Q: What does DFT-r2SCAN give for Fr4Ag3AuS4 in C2/m, no. 12?
A: The average distance d_avg from Ag to the 2 nearest atoms is 2.365 Å and the average distance d_avg from Au to the 2 nearest atoms is 2.328 Å.

Task: estimate the MACE-MPA-0 (machine-learned potential) result for TaTiSi4 in F222.
Answer: ω_max(Γ) of the simulation cell 372.3 cm^-1 and alloy formation enthalpy from the Fddd parent compounds TiSi2 and TaSi2 6.924 meV per atom